{"compound": "cubic indium oxide", "system": "iron replacing indium (Fe(In)), most stable geometry for each charge state", "method": "DFT (r2SCAN)", "remark": "the supercell may bias an open shell's anisotropy; not checked against measurements", "slope of the formation energy with tensile biaxial strain in the (001) plane (charge +2, Fermi level at the valence band top) [meV/%]": 97, "slope of the formation energy with tensile strain under uniaxial stress along [110] (charge +2, Fermi level at the valence band top, minimum over orientations) [meV/%]": 10, "slope of the formation energy with tensile strain under uniaxial stress along [110] (charge +2, Fermi level at the valence band top, maximum over orientations) [meV/%]": 56}
{"compound": "α-alumina", "space_group": "R-3c", "system": "arsenic replacing aluminum (As(Al)), most stable geometry for each charge state", "method": "hybrid DFT (HSE06)", "remark": "the supercell may bias an open shell's anisotropy; not checked against measurements", "slope of the formation energy with tensile biaxial strain in the (001) plane (charge -1, Fermi level at the valence band top) [meV/%]": -485, "slope of the formation energy with tensile strain under uniaxial stress along [100] (charge -1, Fermi level at the valence band top) [meV/%]": -170}